Q: What does DFT (r2SCAN) give for one nitrogen atom captured by a single vacancy in Pd [Fm-3m, No. 225] (N adjacent to 5 Pd, relative to the vacancy-free host and N2 gas) (remark: not checked against measurements; run without spin, though r2SCAN would give the crystal moments)?
A: The solution energy (without zero-point energy) is 2.14 eV and the solution energy (with zero-point energy) is 2.16 eV.

Q: What does DFT (r2SCAN) give for amorphous SiO2 with one added Be atom (in the 0 charge state, mean over the most stable site of each cell) (remark: not checked against measurements; a learned potential made the glass)?
A: The solution energy (against bulk Be) is 0.25 eV and the solution energy (against a free Be atom) is -3.54 eV.

Task: estimate the DD-PBE0 on r2SCAN geometries result for amorphous HfSiO4 with one added Ru atom (in the 0 charge state, mean over the most stable site of each cell) (remark: not checked against measurements; a learned potential made the glass).
Answer: solution energy (against a free Ru atom) -1.77 eV

Q: What does PBEsol on rescaled r2SCAN geometries give for the point defect C_i in CoAl [Pm-3m, No. 221] (C incorporated from CH4 with loss of H2, at its preferred site coordinated to 2 Co and 4 Al) (remark: not checked against measurements; run without spin, though r2SCAN would give the crystal moments)?
A: The solution energy (without zero-point energy) is 4.77 eV and the solution energy (with zero-point energy from r2SCAN) is 4.25 eV.

Task: estimate the rev-vdW-DF2 on r2SCAN+rVV10 geometries result for one NH3 molecule in borophosphosilicate glass with three B and two P to 14 Si (modelled as Si28B6P4O75) (at one cell's lowest site, centred 2.17 Å from the nearest atom of the undisturbed glass, closest contact N to B 1.67 Å) (remark: not checked against measurements; the glass is a bond-switching model).
Answer: solution energy (from the free gas, negative if bound) -1.03 eV

Task: estimate the DD-PBE0 on r2SCAN geometries result for amorphous Ta2O5 with one added Na atom (charge q = +1, EF − E_VBM = Eg/2, mean of the per-cell minimum-energy sites) (remark: not checked against measurements; a learned potential made the glass).
Answer: solution energy (against a free Na atom) -4.14 eV

Task: estimate the DFT (r2SCAN) result for the point defect Au_Sc in Al3Sc [Pm-3m, No. 221] (remark: not checked against measurements).
Answer: solution energy (against bulk Au and bulk Sc) 2.65 eV

Q: What does DD-PBE0 on r2SCAN geometries give for amorphous Si3N4 with one added Rb atom (charge q = +1, EF − E_VBM = Eg/2, mean of the per-cell minimum-energy sites) (remark: not checked against measurements; a learned potential made the glass; the guest binds to a flaw of the glass in some cells; the glass settled further in some cells)?
A: The solution energy (against a free Rb atom) is -0.76 eV.

Task: estimate the DFT (r2SCAN) result for borosilicate glass with 4 B per 15 Si and one extra Li atom (charge q = +1, EF − E_VBM = Eg/2, mean of the per-cell minimum-energy sites) (remark: not checked against measurements; the glass is a bond-switching model).
Answer: solution energy (against bulk Li) -1.66 eV and solution energy (against a free Li atom) -3.23 eV

Task: estimate the PBEsol on rescaled r2SCAN geometries result for the point defect C_i in Nb [Im-3m, No. 229] (lowest-energy site, C coordinated by 6 Nb, relative to C in diamond) (remark: the same calculation in r2SCAN missed its lab check on heats of solution).
Answer: solution energy (without zero-point energy) -0.83 eV

Q: What does RPBE on rescaled r2SCAN geometries give for F at a vacancy trap on the Ni sublattice of NiSi [Pnma, No. 62] (fluorine absorbed from gaseous F2 at a site bordered by 2 Si, counting the cost of creating the vacancy by moving one Ni to its elemental phase) (remark: not checked against measurements)?
A: The solution energy (without zero-point energy) is 1.04 eV and the solution energy (with zero-point energy from r2SCAN) is 1.06 eV.

Q: What does DFT (r2SCAN) give for the point defect Al_Nb in NbN [P-6m2, No. 187] (rich conditions defined by equilibrium with the elemental solids or by vacancy formation energies falling to zero, other intermetallic or compound phases disregarded) (remark: not checked against measurements)?
A: The solution energy (Nb-rich, Al from bulk Al) is 2.76 eV and the solution energy (N-rich, Al from bulk Al) is 0.10 eV.

Q: What does r2SCAN on r2SCAN+rVV10 geometries give for one Ne atom in Nb2O5 (amorphous) (lowest-energy solute site in one amorphous cell, centred 2.75 Å from the nearest atom of the solute-free host, minimum solute–host separation r(Ne–O) = 2.81 Å) (remark: not checked against measurements; a learned potential made the glass)?
A: The solution energy (from the free gas, negative if bound) is -0.02 eV.

Q: What does DFT (r2SCAN) give for an extra Mg atom in hydrogenated amorphous silicon, with 10% H (charge +1, Fermi level at mid-gap, mean over cells' lowest sites) (remark: not checked against measurements; a learned potential made the glass; charge or spin leaves the guest in some cells; the glass settled further in some cells)?
A: The solution energy (against bulk Mg) is 0.19 eV and the solution energy (against a free Mg atom) is -1.52 eV.

Task: estimate the PBEsol on r2SCAN geometries result for the point defect W_Ti in TiAl3 [I4/mmm, No. 139] (remark: not checked against measurements).
Answer: solution energy (against bulk W and bulk Ti) 0.73 eV

Q: What does r2SCAN on r2SCAN+rVV10 geometries give for one H2 molecule in non-crystalline sp² BN (lowest-energy solute site in one amorphous cell, centred 3.05 Å from the nearest atom of the solute-free host, minimum solute–host separation r(H–B) = 2.97 Å) (remark: not checked against measurements; the glass is a bond-switching model; for the intact gas, which may also react with the glass)?
A: The solution energy (from the free gas, negative if bound) is -0.05 eV.

Task: estimate the r2SCAN+rVV10 result for one Ne atom in Si3N4 (amorphous) (lowest-energy solute site in one amorphous cell, centred 2.59 Å from the nearest atom of the solute-free host, minimum solute–host separation r(Ne–N) = 2.63 Å) (remark: not checked against measurements; a learned potential made the glass).
Answer: solution energy (from the free gas, negative if bound) 0.13 eV and zero-point correction to the solution energy 0.03 eV

Q: What does RPBE on r2SCAN geometries give for silver at the nitrogen position in tetragonal Ti<sub>2</sub>N [No. 136] (remark: not checked against measurements)?
A: The solution energy (against bulk Ag and N2) is 8.34 eV.

Q: What does r2SCAN+rVV10 give for one NO molecule in fluorosilicate glass (SiOF) with 7% F (modelled as Si36F8O68) (at one cell's lowest site, centred 3.12 Å from the nearest atom of the undisturbed glass, closest contact N to O 2.91 Å) (remark: not checked against measurements; the glass is a bond-switching model; the search can miss sites where the gas takes an electron or reacts)?
A: The solution energy (from the free gas, negative if bound) is -0.34 eV and the zero-point correction to the solution energy is 0.02 eV.

Task: estimate the DD-PBE0 on r2SCAN geometries result for an extra lead atom in porous organosilicate glass (SiCOH) with a 2:3 methyl-to-Si ratio (charge q = +2, EF − E_VBM = Eg/2, mean of the per-cell minimum-energy sites) (remark: not checked against measurements; the glass is a bond-switching model).
Answer: solution energy (against a free Pb atom) -0.48 eV

Q: What does DFT (r2SCAN) give for the point defect Cl_i in ZrN [Fm-3m, No. 225] (most stable site, Cl takes a site of N and pushes that atom out, Cl next to 4 N and 6 Zr, host N displaced off the lattice sites, Cl taken from HCl with release of H2) (remark: not checked against measurements; the small cell strains the interstitial, raising its energy)?
A: The solution energy (without zero-point energy) is 7.36 eV and the solution energy (with zero-point energy) is 7.38 eV.

Q: What does r2SCAN+rVV10 on rescaled r2SCAN geometries give for the point defect N_i in NiAl [Pm-3m, No. 221] (ground-state site, N source gas: N2) (remark: not checked against measurements)?
A: The solution energy (without zero-point energy) is 1.39 eV and the solution energy (with zero-point energy from r2SCAN) is 1.42 eV.

Q: What does r2SCAN+rVV10 give for one H2 molecule in x = 1.5 composition of a-SiOₓ modeled by Si44O66 (lowest-energy solute site in one amorphous cell, centred 2.98 Å from the nearest atom of the solute-free host, minimum solute–host separation r(H–O) = 2.61 Å) (remark: not checked against measurements; the glass is a bond-switching model)?
A: The solution energy (from the free gas, negative if bound) is -0.14 eV and the zero-point correction to the solution energy is 0.05 eV.

Task: estimate the RPBE on r2SCAN geometries result for interstitial Co in W2C [P-31m] (remark: not checked against measurements).
Answer: solution energy (against bulk Co) 2.61 eV